Task: estimate the DFT-HSE06 result for BiNa2S4Sc (No. 10) (remark: without LO-TO splitting).
Answer: highest optical phonon frequency at Γ 296 1/cm